Calculated properties

A Br atom (bonded to Ti, and to 2 Ru of the surface; Br-Ti 2.61 Å, Br-surface Ru 2.60 to 2.75 Å) of intact adsorbed TiBr4 on O(2×2)/Ru(0001) surface with hcp-site O at 1/4 ML coverage (surface coverage 0.99 nm⁻²) was studied in r2SCAN+rVV10 (remark: partly dissociated, with a bond stretched by over 18%; at best metastable, as a reacted form is lower; a bond of the surface opens), where its z coordinate relative to the highest non-hydrogen atom of the slab without adsorbate equals 1.1 angstrom. Zn-Si co-doped wurtzite GaN with 8.33% Zn and 8.33% Si on the cation sites ((0001) thin film, in-plane biaxial strain -2%, one Ga40Zn4Si4N48 quasirandom supercell, homogeneous ferroelectric switching along the path through the planar h-BN-like configuration) was studied in DFT-PBEsol (remark: not checked against measurements), where its switching barrier Eb equals 616.6 meV per formula unit, its energy difference between the reversed and initial states at fixed dopant positions equals 0.8 meV per formula unit and its c-axis spontaneous polarization, half the polarization change on switching equals 143.7 μC cm⁻². the gas-phase protolysis MoHCp(CO)3 + HCOOH → MoH(HCOO)(CO)3 + CpH was studied in transition-state theory with Eckart tunneling on r2SCAN-D4//ωB97X-D3(BJ) (remark: the same calculation in ωB97M-V missed its lab check on rates), where its log10 of the high-pressure-limit rate constant (cm³ molecule⁻¹ s⁻¹) at 100 °C equals -34.2, its log10 of the high-pressure-limit rate constant (cm³ molecule⁻¹ s⁻¹) at 200 °C equals -30.2, its log10 of the high-pressure-limit rate constant (cm³ molecule⁻¹ s⁻¹) at 300 °C equals -27.5 and its log10 of the high-pressure-limit rate constant (cm³ molecule⁻¹ s⁻¹) at 400 °C equals -25.5. An In atom (bonded to 5 O at 2.03 to 2.19 Å) in a-InGaO (In:Ga = 2:1) (quenched, defect-free, sample ID 4) was studied in HSE06 on r2SCAN geometries (remark: such values missed their lab check, which had only other elements; a learned potential made the glass; the sign means little, as η is near 1), where its C_Q(¹¹⁵In) equals -341 MHz. An O atom (neighbours Ga at 1.81 Å (which has 4 O), Ga at 1.82 Å (4 O), Zn at 2.01 Å (5 O)) in a-InGaZnO4 obtained at a quenching rate of 3 K ps⁻¹ (undefected host, quenched structure no. 6, broadening width 1 eV, energies corrected to reproduce the experimental peak in ZnO) was studied in r2SCAN with a full core hole (remark: such values missed their lab check; a learned potential made the glass), where its O K-edge onset energy (σ = 0.25 Mb) equals 532.56 eV, its intensity-weighted mean energy of the O K-edge absorption (528–548 eV) equals 538.99 eV, its energy position of peak 1 of 2 in the O K-edge X-ray absorption near-edge structure equals 535.4 eV and its O K-edge absorption peak energy (2nd of 2 peaks) equals 543.5 eV. Within DFT-HSE06, a nitrogen interstitial complexed with an arsenic dopant on a nitrogen site in wurtzite GaN (overall spin moment 0 μB when the defect charge is +1, 1 μB when it is 0, metastable arrangement when it is +1) (remark: the pair isn't bound at some charges; such energies were too low in their lab check) is found to have a vertical optical emission energy, conduction band to defect, charge +1 before capture of 1.23 eV, a vertical absorption energy for exciting an electron from the defect at charge 0 to the conduction band of 2.18 eV, a vertical optical emission energy, defect to valence band, charge 0 before capture of 1.03 eV and a vertical photoionization energy for hole emission from charge state +1 of 1.98 eV. Within rev-vdW-DF2, the band of the rock of CH3 bonded to N (the 3rd highest in wavenumber of 3 such; one mode per cell) at the reacting site after the step SiMe3(NMe2) → SiMe3* + NMe2* on clean Rh(111) (lateral cell size 1.0 nm²) (remark: such values missed their lab check in r2SCAN+rVV10; the product may have lower forms) is found to have a harmonic frequency of 1033 cm^-1. A palladium dopant on an aluminum site in AlCTa2 (P63/mmc, no. 194) was studied in PBEsol on r2SCAN geometries (remark: not checked against measurements), where its defect formation energy of dissolved Pd, chemical potentials fixed by bulk Pd and bulk Al equals 0.17 eV. Within ωB97M-V/SMD//B3LYP-D4, the third transition state in the aqueous cleavage of the Si-Ge bond of Si(GeH3)2(OH)-GeH3 (a cluster model of SiGe) by HF with H3O⁺ (3 further explicit waters, etchant at 1 mol/L, its parts already together, associative path; at this point: 2 H transfers) is found to have a q_IAO(central Si) of 1.12 e and a leaving-germanium IAO charge of -0.18 e. cyclo[C(CH2)CHCHCHCH](ads) on Ir(100) was studied in rev-vdW-DF2 (remark: this method missed its lab check on binding energies), where its harmonic Gibbs free energy of adsorption at 10 Pa and 200 °C equals -2.89 eV, its harmonic Gibbs free energy of adsorption at 10 Pa and 300 °C equals -2.60 eV and its harmonic Gibbs free energy of adsorption at 10 Pa and 400 °C equals -2.30 eV. Ca-Hf co-doped wurtzite AlN with 8.33% Ca and 8.33% Hf on the cation sites ((0001) thin film, in-plane biaxial strain -1%, one Al40Ca4Hf4N48 quasirandom supercell, homogeneous ferroelectric switching along the path through the planar h-BN-like configuration) was studied in r2SCAN+rVV10 (remark: not checked against measurements), where its switching barrier Eb equals 436.6 meV per formula unit, its energy difference between the reversed and initial states at fixed dopant positions equals 17.5 meV per formula unit and its c-axis spontaneous polarization, half the polarization change on switching equals 128.0 μC cm⁻². Within DFT-r2SCAN, a gallium dopant on an aluminum site complexed with a fluorine dopant on an oxygen site in theta-Al2O3 (ground-state structure at each charge state q) (remark: the pair may not be bound; not checked against measurements) is found to have a minimum eigenvalue of the elastic dipole tensor P(q = +1), electron chemical potential at the VBM (positive for a defect that expands the host) of 3.5 eV, an intermediate principal double-force moment of the defect (elastic dipole, positive = expansive), charge +1, Fermi level at the top of the valence band of 5.0 eV and a highest principal component of the elastic dipole tensor, P_max (charge state +1, Fermi level at the valence band maximum, positive for expansion of the host) of 5.4 eV. Within DFT-HSE06, a Si vacancy near the SiO2/relaxed Si0.5Ge0.5(001) interface (1.8 Å into the Si0.5Ge0.5 from interface 2, at a site bonded to 1 Ge + 1 O + 2 Si) (remark: one site in one model; the defect moves or rebonds away from this site; this method missed its lab check) is found to have a one third of the trace of the 73Ge hyperfine tensor A, atom with the most spin, charge state +1 of -140.1 MHz. A tantalum dopant on a hafnium site complexed with a scandium dopant on a hafnium site in monoclinic HfO2 (P21/c, no. 14) (charge +1, spin 1/2, about C1 symmetry, nucleus: Hf with 7 O at 2.04 to 2.24 Å, 2.24 Å from the atom with the most spin) was studied in DFT-HSE06 (remark: the isotropic part lacks core polarization), where its isotropic component of the ¹⁷⁷Hf hyperfine tensor equals -14.1 MHz and its ¹⁷⁷Hf dipolar HFC A_dip (A∥ = A_iso + 2A_dip) equals -0.66 MHz. Within LAK on r2SCAN geometries, an In atom (neighbours O at 2.01, 2.04, 2.18, 2.28 and 2.31 Å; nearest metal Zn at 3.06 Å; 2.42 Å from the defect) at an O vacancy (charge +2; the missing O was bonded to 3 In and 1 Zn; nearest metals Zn at 2.1 Å, In at 2.4 Å, In at 2.5 Å, In at 2.6 Å and In at 3.1 Å) in amorphous In-Zn oxide (In:Zn = 5:1) (remark: such values missed their lab check, which had only other elements; a learned potential made the glass) is found to have a C_Q(¹¹⁵In) of -440 MHz and an electric field gradient asymmetry parameter of 0.50. Within PBEsol on HSE06 geometries, an oxygen-site vacancy complexed with a titanium dopant on a hafnium site in HfO4Si (I41/amd, no. 141) (charge +1, spin 1/2, about Cs symmetry, nucleus: O with 1 Si at 1.65 Å, 1 Hf at 2.19 Å and 1 Ti at 2.19 Å, 2.19 Å from the atom with the most spin) is found to have an isotropic ¹⁷O hyperfine constant A_iso of 6.64 MHz, a ¹⁷O anisotropic HFCC A_aniso (A∥ = A_iso + 2A_aniso) of -1.42 MHz and a Voronoi spin population of the atom of 0.028 electrons.